DFT-r2SCAN predicts that a neutral Ir-on-Cr antisite (Ir_Cr) in CrFeIr2 in Pmm2 (32-atom supercell) (remark: doubtful) has a mean outward shift of the defect site's first shell of neighbours of 0.020 Å and a largest shift of a host atom of 0.081 Å.